With HSE06 hybrid DFT, we obtain for the point defect Ag_{Al} in ordered Ga0.125Al0.875N (#8) (an ordered alloy, on the 2a site with 4 N neighbours at a mean 1.90 Å) a distance from the Ag atom to its nearest neighbour, N (charge -2) of 2.23 Å and a displacement of the Ag atom from the lattice site (charge -2) of 0.12 Å.